{"formula": "reduced-density amorphous InGaZnO4 (ρ = 5.53 g cm⁻³)", "case": "O atom (bonded to 2 Ga; to 2 Ga and 1 Zn without the defect; 3.78 Å from the defect) at interstitial H (charge -1; as a hydroxyl; nearest metals Ga at 2.4 Å, In at 2.8 Å, In at 2.8 Å, Ga at 2.9 Å and Zn at 2.9 Å)", "xc": "HSE06 on r2SCAN geometries", "remark": "such values missed their lab check; a learned potential made the glass; it may ionize in a larger cell; metals trap two of the electrons, and in HSE06 such forms are almost never as stable as charge +1; includes a lasting rearrangement of the glass", "C_Q (e²qQ/h) of ¹⁷O [MHz]": 5.91}